First-principles data

At the r²SCAN+D3(BJ)-ATM level, Hf substituting for Ca (11-fold site) in Ca2CuGe2 (C2/m) (1 in 12) shows an energy of substitution of 0.58 eV.

According to hybrid DFT (HSE06), a selenium substitutional on arsenic (site 6 of 7) in ordered Ga0.625Al0.375P0.125As0.875 (No. 1) (1 in 14) (remark: doubtful: it includes the strain energy of another functional's geometry) has an energy of substitution of 0.83 eV.

At the MACE-MPA-0 (machine-learned potential) level, a zinc substitutional on aluminum in Y3AlN (No. 221) (1 in 7) shows an energy of substitution of 0.66 eV.

According to hybrid DFT (HSE06), a cadmium substitutional on silver in KAgF6 (No. 166) (1 in 4) (remark: doubtful: it includes the strain energy of another functional's geometry) has an energy of substitution of 0.66 eV.

According to PET-OMat-S (machine-learned potential), an indium substitutional on silicon in PuRu2Si2 (No. 139) (1 in 10) has an energy of substitution of 2.56 eV.

According to PBEsol+SOC, Li substituting for Mg in MgAg2Zn (Fm-3m) (1 in 8) (remark: doubtful) has an energy of substitution of -0.06 eV.

At the PET-MAD-S 1.6 (machine-learned potential) level, a chlorine substitutional on selenium (site 4 of 6) in CaAsSe3 (No. 1) (1 in 18) (remark: doubtful: the cell, or its vacuum, may be too small for this result) shows an energy of substitution of -1.10 eV.

According to r²SCAN+SOC, a gallium substitutional on antimony in SrAgCu2Sb2 (No. 164) (1 in 8) has an energy of substitution of 0.62 eV.

According to DFT-LDA, a lithium substitutional on tin in columbite-type SnO2 (1 in 16) (remark: doubtful: it includes the strain energy of another functional's geometry) has an energy of substitution of 7.21 eV.

At the WC level, an antimony substitutional on selenium (site 1 of 3) in ordered Cd0.5Hg0.5Se0.5Te0.5 (No. 156) (1 in 9) (remark: doubtful: it includes the strain energy of another functional's geometry) shows an energy of substitution of 1.44 eV.

According to DFT (PBEsol), a mercury substitutional on indium (next to 3 As and 1 P) in ordered In0.8Ga0.2P0.4As0.6 (No. 5) (1 in 12) has an energy of substitution of 1.20 eV.

At the DFT (PBEsol) level, a tin substitutional on lead (site 2 of 4) in ordered PbS0.125Te0.875 (No. 2) (1 in 16) shows an energy of substitution of 0.16 eV.

At the SevenNet-0 (machine-learned potential) level, V substituting for W in hexagonal WC (P-6m2) (1 in 18) shows an energy of substitution of -0.78 eV.

According to hybrid DFT (HSE06), a hafnium substitutional on scandium in CaScZn4 (No. 216) (1 in 4) has an energy of substitution of 1.00 eV.

At the DFT (r2SCAN) level, a gallium substitutional on germanium (site 5 of 5) in Ge5Si (No. 2) (1 in 20) shows an energy of substitution of 0.21 eV.

According to MACE-MPA-0 (machine-learned potential), a chlorine substitutional on tellurium in CaLaCuSe2Te (No. 63) (1 in 6) has an energy of substitution of -0.45 eV.

According to DFT (PBEsol), an iridium substitutional on magnesium in chalcopyrite MgSiP2 (No. 122) (1 in 10) has an energy of substitution of 1.91 eV.

At the DFT (PBEsol) level, a nitrogen substitutional on oxygen in Ba2FeNbO6 (No. 225) (1 in 24) (remark: not the ground state) shows an energy of substitution of 3.97 eV.

According to optB86b-vdW, Mo substituting for Mn in MnFeAs (F-43m) (1 in 8) (remark: doubtful: it includes the strain energy of another functional's geometry) has an energy of substitution of -0.75 eV.

At the DFT (PBEsol) level, a titanium substitutional on scandium in ordered Sc0.8Al0.2N (No. 87) (1 in 12) shows an energy of substitution of 0.10 eV.

According to DFT (r2SCAN), a silver substitutional on magnesium in CaMg2Ir (No. 63) (1 in 16) has an energy of substitution of 0.61 eV.

According to optB88-vdW, a sulfur substitutional on carbon in LuB2C (No. 55) (1 in 8) (remark: doubtful: it includes the strain energy of another functional's geometry) has an energy of substitution of 1.66 eV.

At the SCAN+rVV10 level, a tungsten substitutional on gallium in corundum-type Ga2O3 (1 in 16) (remark: doubtful: it includes the strain energy of another functional's geometry) shows an energy of substitution of 3.43 eV.

At the DFT (r2SCAN) level, a gallium substitutional on tin in SnGe5 (No. 11) (1 in 8) shows an energy of substitution of -0.19 eV.